DFT results

At the r²SCAN level, hexagonal dicobalt silicide (Co2Si) [P63/mmc] shows a N(E) within ~0.2 eV of EF of 0.750 states/eV per atom. At the GGA-PBE level, orthorhombic Cr4NbN5 [Immm] shows a N(E) within ~0.2 eV of EF of 0.572 states/eV per atom, a degree of spin polarisation around EF of 40.87 % and a maximum site-projected spin moment of 2.304 μ_B. According to DFT-LDA, hcp copper [P63/mmc] (+3% equibiaxial strain in (11-20), other strain components zero) has a N(E) within ~0.2 eV of EF of 0.320 states/eV per atom, an avg. Fermi velocity vF of 9.957 10⁵ m/s, an E_strained − E_unstrained of 22.76 meV/atom and a mean in-plane normal stress in the tension-positive convention of 10.20 GPa. According to GGA-PBEsol, hexagonal Cr4MoN5 [P-6m2] has a N(E) within ~0.2 eV of EF of 0.682 states/eV per atom. At the rSCAN level, full-Heusler LiRhGa2 shows a N(E) within ~0.2 eV of EF of 0.346 states/eV per atom and an avg. Fermi velocity vF of 8.967 10⁵ m/s. At the GGA-PBEsol level, B2 TiCo [Pm-3m] shows a N(E) within ~0.2 eV of EF of 1.088 states/eV per atom, an avg. Fermi velocity vF of 3.279 10⁵ m/s and a maximum site-projected spin moment of 0.724 μ_B. According to DFT-LDA, Pt3TeSe5 [P31m] (+3% uniaxial strain along [11-20]) has a N(E) within ~0.2 eV of EF of 0.297 states/eV per atom. At the GGA-PBEsol level, orthorhombic PtNi5Si3 [Amm2] (biaxial ε∥ = -1.2%, (001) plane) shows a N(E) within ~0.2 eV of EF of 0.274 states/eV per atom, an E_strained − E_unstrained of 2.446 meV/atom and a mean in-plane normal stress in the tension-positive convention of -2.733 GPa. According to vdW-DF-C09, tetragonal ordered Hf0.5Zr0.5N [P4/mmm] has a N(E) within ~0.2 eV of EF of 0.293 states/eV per atom and an avg. Fermi velocity vF of 10.71 10⁵ m/s. At the GGA-PBEsol level, TaWSe4 [P-6m2] shows a N(E) within ~0.2 eV of EF of 0.444 states/eV per atom. According to GGA-PBE, tetragonal TiTaMo6 [P4/mmm] has a N(E) within ~0.2 eV of EF of 0.583 states/eV per atom. According to r²SCAN, cubic Pb3HgNbP4 [P-43m] (pressurized to 8 GPa) has a N(E) within ~0.2 eV of EF of 0.376 states/eV per atom. According to GGA-PBE, tetragonal CuNi3 [I4/mmm] (pressurized to 6 GPa) has a N(E) within ~0.2 eV of EF of 1.173 states/eV per atom, an avg. Fermi velocity vF of 2.212 10⁵ m/s, a degree of spin polarisation around EF of -65.87 % and a maximum site-projected spin moment of 0.517 μ_B. According to GGA-PBE, Pt3NiGe2Si2 [Pm] (+3.6% uniaxial strain along [010], other dimensions held) has a N(E) within ~0.2 eV of EF of 0.304 states/eV per atom and an axial stress under uniaxial loading (tensile positive) of 7.101 GPa. According to GGA-PBEsol, FePd [P63/mmc] has a N(E) within ~0.2 eV of EF of 0.782 states/eV per atom, an avg. Fermi velocity vF of 3.684 10⁵ m/s, a degree of spin polarisation around EF of -63.43 % and a maximum site-projected spin moment of 2.839 μ_B. As measured, FePd (P4/mmm) has an ordered moment of 2.9 μB (for Fe, neutron diffraction). According to GGA-PBE, ZrTiSi2 [Pmn21] (+1.6% biaxial strain in the (010) plane) has a N(E) within ~0.2 eV of EF of 0.308 states/eV per atom, an E_strained − E_unstrained of 6.752 meV/atom and a mean in-plane normal stress in the tension-positive convention of 4.134 GPa. According to PBE+D3(BJ), orthorhombic Pb4CGe3 [Amm2] has a N(E) within ~0.2 eV of EF of 0.270 states/eV per atom. At the GGA-PBEsol level, rhombohedral ordered In0.2Ga0.8As0.2Sb0.8 [R3m] (+2% equibiaxial strain in (0001), other strain components zero) shows a N(E) within ~0.2 eV of EF of 0.057 states/eV per atom, an E_strained − E_unstrained of 7.973 meV/atom and a mean in-plane normal stress in the tension-positive convention of 2.236 GPa. According to GGA-PBEsol, rhombohedral Sb2B3N5 [R3m] has a N(E) within ~0.2 eV of EF of 0.275 states/eV per atom. According to r²SCAN, Mn2FeNi3 [Pmmm] has a N(E) within ~0.2 eV of EF of 0.578 states/eV per atom, a degree of spin polarisation around EF of -34.15 % and a maximum site-projected spin moment of 3.434 μ_B. According to DFT-LDA, tetragonal ordered Ta0.5Nb0.5Ru3 [P4/mmm] has a N(E) within ~0.2 eV of EF of 1.161 states/eV per atom. According to DFT-LDA, tetragonal AuIn [P4/mmm] has a N(E) within ~0.2 eV of EF of 0.304 states/eV per atom and an avg. Fermi velocity vF of 11.92 10⁵ m/s. At the GGA-PBEsol level, hexagonal LaHgGa [P-6m2] shows a N(E) within ~0.2 eV of EF of 0.754 states/eV per atom and an avg. Fermi velocity vF of 4.149 10⁵ m/s. According to r²SCAN, EuIn2Si2 [P4mm] (+2.4% uniaxial strain along [001]) (remark: doubtful) has a N(E) within ~0.2 eV of EF of 0.403 states/eV per atom and a degree of spin polarisation around EF of 61.85 %.